crystal; case; method; remark; result
CH2 on unpassivated CoSi2(111), Si-Co-Si trilayer-terminated; non-dissociative adsorption, θ = 0.91 nm⁻²; r2SCAN+rVV10; -; "net charge of the adsorbed species by Bader partitioning -0.90 e; change in surface work function due to the adsorbate -0.20 eV; magnitude of the net Hirshfeld spin moment on the adsorbate 0.00 μB"
SiHMe3 adsorbed on W(110), with half a layer of O in threefold hollows (2×1); non-dissociative adsorption, θ = 0.88 nm⁻²; r2SCAN+rVV10; -; "net charge of the adsorbed species by Bader partitioning 0.11 e; change in surface work function due to the adsorbate -0.92 eV"
cyclic C(CC)CCC(CH3)(O)CHCH adsorbed on the Ru(10-11) surface; -; rev-vdW-DF2; -; "net charge of the adsorbed species by Bader analysis -1.90 e; adsorption-induced work function change at a coverage of one adsorbate per 1.59 nm² -0.37 eV; highest-frequency harmonic mode of the adsorbate 3072 1/cm"
SiH2Cl2 adsorbed on monolayer MoS2 (freestanding); non-dissociative adsorption, θ = 0.72 nm⁻²; r2SCAN+rVV10; -; "net charge of the adsorbed species by Bader partitioning 0.00 e; vacuum energy level shift on adsorption -0.11 eV"
adsorbed SiHF on Rh(211); -; rev-vdW-DF2; some starts fell apart, so it may be short-lived; "net charge of the adsorbed species by Bader analysis 0.49 e; adsorption-induced work function change at a coverage of one adsorbate per 1.07 nm² 0.23 eV; highest-frequency harmonic mode of the adsorbate 1551 1/cm"
SiH2OC(CH3)(CHC(CH3)(O)) adsorbed on Si-terminated MnP-type RhSi(011) (axes b < a < c); -; rev-vdW-DF2; -; "net charge of the adsorbed species by Bader analysis -1.02 e; adsorption-induced work function change at a coverage of one adsorbate per 1.58 nm² -0.08 eV; highest-frequency harmonic mode of the adsorbate 3063 1/cm"
C2/C54-TiSi2(131) (Si/Ti-terminated, axis convention a < b < c); -; rev-vdW-DF2; -; "net charge of the adsorbed species by Bader analysis -2.25 e; adsorption-induced work function change at a coverage of one adsorbate per 1.11 nm² 0.27 eV; highest-frequency harmonic mode of the adsorbate 1254 1/cm"
AlCl3/β-Si3N4(10-10) with 4.5 NH2 and 4.5 NH per nm²; non-dissociative adsorption, θ = 0.76 nm⁻²; r2SCAN+rVV10; -; "net charge of the adsorbed species by Bader partitioning -0.02 e; vacuum energy level shift on adsorption 1.35 eV"
BHF adsorbed on Mo(111); -; rev-vdW-DF2; -; "net charge of the adsorbed species by Bader analysis -0.80 e; adsorption-induced work function change at a coverage of one adsorbate per 1.2 nm² 0.10 eV; highest-frequency harmonic mode of the adsorbate 1713 1/cm"
CH3NCH(ads) on the mixed Ni–Si termination of NiSi(010) (unit cell edges b < a < c); -; rev-vdW-DF2; -; "net charge of the adsorbed species by Bader analysis -0.99 e; adsorption-induced work function change at a coverage of one adsorbate per 1.16 nm² -0.77 eV; highest-frequency harmonic mode of the adsorbate 3035 1/cm"
CH3CH2CH2CH adsorbate on the N/Ti-terminated TiN(100) facet; -; rev-vdW-DF2; -; "net charge of the adsorbed species by Bader analysis -0.13 e; adsorption-induced work function change at a coverage of one adsorbate per 1.07 nm² -0.20 eV; highest-frequency harmonic mode of the adsorbate 3009 1/cm"
InMe3 adsorbed on bare α-Al2O3(0001); non-dissociative adsorption, θ = 0.73 nm⁻²; r2SCAN+rVV10; at best metastable, as a reacted form is lower in r2SCAN+rVV10; "net charge of the adsorbed species by Bader partitioning 0.03 e; vacuum energy level shift on adsorption -1.03 eV"
benzaldehyde adsorbed on α-cristobalite SiO2(101) with 4.9 single silanols per nm²; non-dissociative adsorption, θ = 0.61 nm⁻²; r2SCAN+rVV10; -; "net charge of the adsorbed species by Bader partitioning 0.05 e; vacuum energy level shift on adsorption -0.46 eV"
CHCN adsorbate on RuAl(100), Al-terminated; -; rev-vdW-DF2; -; "net charge of the adsorbed species by Bader analysis -1.67 e; adsorption-induced work function change at a coverage of one adsorbate per 1.07 nm² 0.43 eV; highest-frequency harmonic mode of the adsorbate 3049 1/cm"
SiH3 adsorbed on Si-terminated tetragonal MoSi2(112) precovered with 4.0 N(CH3)2 per nm²; supercell area of 1.24 nm²; rev-vdW-DF2; an adsorbed state may be short-lived; "net charge of the adsorbed species by Bader analysis -0.08 e; ΔΦ (after minus before adsorption) 0.16 eV; highest-frequency harmonic mode of the adsorbate 2160 1/cm"
SiMe2Cl2 adsorbed on Si(100)-(2×1), with one Cl on each dimer atom; coverage 0.85 per nm², intact; r2SCAN+rVV10; -; "net charge of the adsorbed species by Bader partitioning 0.00 e; vacuum energy level shift on adsorption 0.52 eV"